formula	space group	theory	electron effective mass [m_e]
Ba4Cu3TiO9	Pm-3n	r2SCAN	1.10
YSbSe3	R-3	r2SCAN+rVV10	0.61
K₂LiInBi₂	#72	r2SCAN+rVV10	0.61
Ba₃In₂Sb₄	#15	r2SCAN+rVV10	0.41
CsGaTe₂	#15	r2SCAN+rVV10	0.46
K₂CuMgBr₅	#36	r2SCAN+rVV10	0.33
Bi₂GaS₄Cl	#12	r2SCAN+rVV10	0.34
LiTl₂PaS₄	#10	r2SCAN+rVV10	2.30
ZnAu₂I₄	#121	r2SCAN+rVV10	0.20
NaSrAsO₄	#62	r2SCAN	0.49
Na₂Cr₃NbSe₈	#10	r2SCAN	0.71
Cs₂AgErCl₆	#225	r2SCAN+rVV10	0.39
Mn₃VBr₈	#166	r2SCAN+U+rVV10	2.60
Cd3AsBrCl2	Pm	r2SCAN+rVV10	0.21
CrSbSe₃	#62	r2SCAN+rVV10	1.20
Ca2Mo3O8	P-1	r2SCAN+U	19.00
Cr₂V₄O₁₃	#14	r2SCAN+U	17.00
K₂AuH₃	#15	r2SCAN	0.45
C₆H₆CdN₄O₄	#2	r2SCAN+rVV10	6.60
Pb₂ReF₈	#2	r2SCAN+rVV10	20.00
C9H10N4S2	P-1	r2SCAN+rVV10	3.50
NH₄I₃	#62	r2SCAN+rVV10	1.70
BiTaO4	I41/a	r2SCAN	1.30
Fr₃RbSe₂	#115	r2SCAN+rVV10	0.29